First-principles data

| Crystal | System | Method | Remark | ⁶⁷Zn NQCC (C_Q) [MHz] |
|---|---|---|---|---|
| amorphous InGaZnO4 of low density (5.53 g/cm³) | Zn atom (bonded to 4 O; 3.69 Å from the defect) at an O vacancy holding two H (charge 0; as two H on metals; the missing O was bonded to 4 In; nearest metals In at 2.1 Å, In at 2.3 Å, In at 2.3 Å, In at 2.5 Å and Zn at 3.5 Å) | HSE06 on r2SCAN geometries | such values missed their lab check; a learned potential made the glass; the structure isn't a minimum in HSE06 | -25.7 |